Simulation summary

With GAM, we obtain for In2Ga3P4Sb (Cm) (+2.4% uniaxial strain along [010], other dimensions held) a theoretical minimum direct band gap of 0.914 eV.

Calculations on cotunnite-type CaH2 (Pnma) with TPSSh yield a theoretical minimum direct band gap of 4.807 eV.